DFT results

YSn3 on ZnO(000-1); r2SCAN; specific interface energy γi: -1.58 J/m2
6H-SiC (000-1) with a Ta3Sn overlayer; r2SCAN; specific interface energy γi: 1.49 J/m2
AlGaN2 (0001) with an YB2 overlayer; r2SCAN; specific interface energy γi: 0.68 J/m2
ZnS (001) with a VPt overlayer; r2SCAN; specific interface energy γi: 1.40 J/m2
Si (001) with a Gd3Si5 overlayer, with interfacial La; r2SCAN; specific interface energy γi: 0.56 J/m2
AlN (0001) with a ScCo overlayer; r2SCAN; specific interface energy γi: 1.66 J/m2
CdZnTe2 (001) with a ScB2 overlayer; r2SCAN; specific interface energy γi: 1.05 J/m2
VPt3 on 4H-SiC(000-1); r2SCAN; specific interface energy γi: 0.62 J/m2
PtGe on InAlP2(001); r2SCAN; specific interface energy γi: 0.63 J/m2
Ge (001) with a Zr3In overlayer; r2SCAN; specific interface energy γi: -0.42 J/m2
ZnO (10-10) with a HfGa3 overlayer; r2SCAN; specific interface energy γi: -1.03 J/m2
ZrN on ZnO(10-10); r2SCAN; specific interface energy γi: -1.30 J/m2